compound  space group  case  method  remark  result
La2CdSi  Fm-3m  -  MS0  -  density of states within about 0.2 eV of the Fermi level 0.636 states/eV per atom; mean Fermi velocity 3.836 10⁵ m/s
MgBeSn2P2As2  P1  -  HSE  -  calculated band gap 1.53 eV
KGaS2  I4/mcm  -  r²SCAN-L  -  formation energy -1.16 eV per atom
ilmenite-type MgGeO3  -  +3% biaxial strain in the (10-10) plane  rigid-ion Morse (force field)  -  energy relative to the unstrained cell 17.99 meV/atom; mean in-plane stress, positive in tension 9.029 GPa
Cs2PbBrI3  Immm  -  HSE  -  calculated band gap 2.47 eV
PtTe  R-3m  -0.8% biaxial strain in the (0001) plane  optB88-vdW  -  lowest optical phonon at the zone centre (negative if imaginary) 85.86 cm⁻¹
InGaSSe  Pmn21  -  PET-MAD-S 1.6 (machine-learned potential)  doubtful: it relaxed to a cell whose proportions differ from the given one's by over 8%  formation energy -0.65 eV per atom
Lu2N  P-3m1  -  r²SCAN+rVV10  -  calculated band gap 0.00 eV
CrAu5  P2/m  -  MACE-MPA-0 (machine-learned potential)  not the ground state  volume 17.8 Å³ per atom
Sc3In2GaN6  Amm2  -  r²SCAN  -  formation energy -1.04 eV per atom
CdZnSn2O6  R3  -  r²SCAN+rVV10  -  hole mass (harmonic mean over directions) 2.590 m_e
HfCdGa2  P4/mmm  -  PET-OMat-S (machine-learned potential)  -  bulk modulus 92 GPa